[MGGAC] PbLa2ZrO6 (R32, #155): reciprocal of the direction-averaged inverse hole effective mass = 2.206 m_e
[r2SCAN] Al2TiO5 (Pnnm) (remark: doubtful): reciprocal of the direction-averaged inverse hole effective mass = 4.086 m_e
[r2SCAN+rVV10] NiN4H6O4 (C2/m, #12), P = 4 GPa (remark: doubtful): reciprocal of the direction-averaged inverse hole effective mass = 6.802 m_e
[revTPSS] β-lead(II) oxide, under biaxial strain of +3.6% in the (100) plane (remark: doubtful): reciprocal of the direction-averaged inverse hole effective mass = 2.045 m_e